Calculated properties

DFT-r2SCAN gives the 13 non-hydroxyl O atoms (those within 4 Å of the defect) at interstitial H (charge +1; as a hydroxyl; nearest metals In at 2.7 Å, In at 2.7 Å, In at 2.8 Å, Ga at 3.0 Å and Ga at 3.4 Å) in amorphous ternary oxide containing indium and gallium in a mole ratio of 1 to 1 (remark: not checked against measurements; a learned potential made the glass; without the cell's charged background, about 0.2 eV higher per unit of positive charge) a mean O 1s ΔBE (initial state, same atoms, defective minus defect-free) of 0.18 eV.

DFT-r2SCAN gives the 12 non-hydroxyl O atoms (those within 4 Å of the defect) at interstitial H (charge -1; as a hydroxyl; nearest metals Zn at 2.2 Å, Zn at 2.4 Å, In at 2.5 Å, Zn at 2.7 Å and In at 2.7 Å) in amorphous indium gallium zinc oxide with an atomic ratio of In:Ga:Zn = 5:1:6 (remark: not checked against measurements; a learned potential made the glass; it may ionize in a larger cell; metals trap two of the electrons, and in HSE06 such forms are almost never as stable as charge +1; without the cell's charged background, about 0.2 eV higher per unit of positive charge) a mean O 1s ΔBE (initial state, same atoms, defective minus defect-free) of -0.03 eV.

DFT-r2SCAN gives the 10 O atoms (those within 4 Å of the defect) at an O vacancy (charge +2; the missing O was bonded to 2 In and 2 Ga; nearest metals In at 2.2 Å, Ga at 2.3 Å, Ga at 2.4 Å, In at 2.7 Å and Ga at 3.3 Å) in glassy InGaZnO4 (remark: not checked against measurements; a learned potential made the glass; without the cell's charged background, about 0.2 eV higher per unit of positive charge) a mean O 1s ΔBE (initial state, same atoms, defective minus defect-free) of 0.31 eV.

DFT-r2SCAN predicts that the 13 O atoms (those within 4 Å of the defect) at an O vacancy holding one H (charge +1; as H on metal; the missing O was bonded to 3 In; nearest metals In at 2.1 Å, In at 2.2 Å, In at 2.9 Å, In at 3.7 Å and In at 3.7 Å) in amorphous indium gallium zinc oxide with an atomic ratio of In:Ga:Zn = 4:1:1 (remark: not checked against measurements; a learned potential made the glass; without the cell's charged background, about 0.2 eV higher per unit of positive charge) has a mean O 1s ΔBE (initial state, same atoms, defective minus defect-free) of 0.12 eV.